Calculated properties

When ZrCp(NMe2)3 adsorbed on bare α-Al2O3(0001) (coverage 0.73 per nm², reacted: split into ZrC6H18N3 (on Al and O) and C5H5 (on Al), 5 Zr-C bonds opened) is calculated with HSE06-D3//r²SCAN+rVV10 (remark: not checked against measurements; other products may be lower), the reactive adsorption energy from the gas (negative if exothermic) is -6.09 eV.
When SiCl4 adsorbate on a clean GaP(110) substrate (coverage 0.80 per nm², reacted: split into SiCl3 (on P) and Cl (on Ga), 1 Si-Cl bond opened) is calculated with ωB97M-V//r²SCAN+rVV10 (remark: the same calculation in r2SCAN+rVV10 missed its lab check; other products may be lower), the reactive adsorption energy from the gas (negative if exothermic) is -1.54 eV.
We ran vdW-DF2 on CH3 adsorbed on Ru(0001) bearing a monolayer H overlayer in fcc hollows (coverage 0.99 per nm², reacted: CH4 (with H from the surface, unbound)) (remark: not checked against measurements; other products may be lower) and found that its reactive adsorption energy from the gas (negative if exothermic) is -2.16 eV.
When InMe3 adsorbed on amorphous SiO2 with 4.1 Si-CH3 per nm² (coverage 0.69 per nm², reacted: split into InC2H6 (on O) and CH3 (on Si), 1 In-C bond opened) is calculated with HSE06-D3//r²SCAN+rVV10 (remark: not checked against measurements; one small patch, and a learned potential made the glass; other products may be lower), the reactive adsorption energy from the gas (negative if exothermic) is -1.78 eV.